Simulation summary

- ZB AsGa, tin atom occupying a gallium lattice site adjacent to a missing gallium atom, charge -1, spin 1/2, about C1 symmetry, nucleus: As with 3 Ga at 2.45 to 2.46 Å, with the most spin: PBEsol on HSE06 geometries (remark: probably depends on the cell's size; sensitive to the k-mesh) net spin on the atom (in its Voronoi cell) 0.286 electrons
- amorphous In-Zn oxide (In:Zn = 1:3), In atom (bonded to 5 O; 2.99 Å from the defect) at an O vacancy with one H 3.4 Å away (charge -1; as H on metal; the missing O was bonded to 3 In and 1 Zn; the metals nearest to the vacant site are In at 1.7 Å, Zn at 2.0 Å, Zn at 2.2 Å, Zn at 2.7 Å and Zn at 3.0 Å): HSE06 on r2SCAN geometries (remark: such values missed their lab check, which had only other elements; a learned potential made the glass; it may ionize in a larger cell; metals trap two of the electrons, and in HSE06 such forms are almost never as stable as charge +1) quadrupole coupling C_Q of ¹¹⁵In 187 MHz
- OH-terminated amorphous SiO₂ (4.1 OH nm⁻²), those unreacted O-H bonds that were held in place (1 per cell) around the step O-H* + SiMe3Cl → O-SiMe3* + HCl, 1.5 nm² cell: finite-field PBEsol (remark: not checked against measurements; one small patch, and a learned potential made the glass; each bond is taken as a local mode) summed infrared intensity of their stretches (before the step, field normal to the surface) 22 km/mol
- indium zinc oxide (amorphous, 1 In per 2 Zn), H atom (neighbours Zn at 1.63 Å (which has 3 O), Zn at 1.65 Å (3 O); nearest O at 2.82 and 2.85 Å) at an O vacancy holding one H (charge +1; as H on metal; the missing O was bonded to 3 Zn; nearest metals Zn at 1.7 Å, Zn at 1.8 Å, Zn at 2.7 Å, Zn at 2.9 Å and Zn at 3.2 Å): r2SCAN (remark: such values missed their lab check, which had only other elements; a learned potential made the glass) quadrupole coupling C_Q of ²H 0.057 MHz, field-gradient asymmetry η 0.78
- Co (Fm3̄m), densely packed, square-faceted A step on the (111) facet, unreconstructed, one layer high, from the vicinal (223) surface with terraces 9.9 Å wide: LDA on rescaled PBEsol geometries (remark: such dipoles came out smaller than the few measured ones) step dipole moment per period (positive if it lowers the work function) 0.200 D
- bare Ge(100), with buckled dimers (p(2×2)), band of the antisymmetric C-H stretch of CH3 bonded to N (2 modes per cell) at the reacting site after the step SiMe3(NMe2) → SiMe3* + NMe2*, 1.3 nm² cell: rev-vdW-DF2 (remark: the product may have lower forms) mean length of the stretching bonds 1.104 Å
- I-doped SnO₂ (P42/mnm, 3.12% of O sites substituted, 1.7×10²¹ cm⁻³), periodic array of neutral dopants, at the undoped r2SCAN lattice, site symmetry m, no spin-orbit coupling: HSE06 on r2SCAN geometries (remark: this method missed its lab check; the host is distorted throughout the cell; another form is close in energy, and other methods may prefer it) theoretical change in the band gap (undoped host with as many electrons in jellium) -0.156 eV, rise of the absorption edge (undoped host with as many electrons in jellium) 1.752 eV, optical effective mass (undoped host with as many electrons in jellium) 0.418 m_e, unscreened plasma energy (undoped host with as many electrons in jellium) 2.38 eV
- 3C-CSi, missing silicon atom adjacent to interstitial hydrogen, in its lowest form at each charge: DD-r2SCAN (remark: the spin is unsure; not checked against measurements) lowest principal value of the elastic dipole (positive if it expands the crystal) (charge 0) 4.4 eV, middle principal value of the elastic dipole (positive if it expands the crystal) (charge 0) 6.1 eV, highest principal value of the elastic dipole (positive if it expands the crystal) (charge 0) 7.0 eV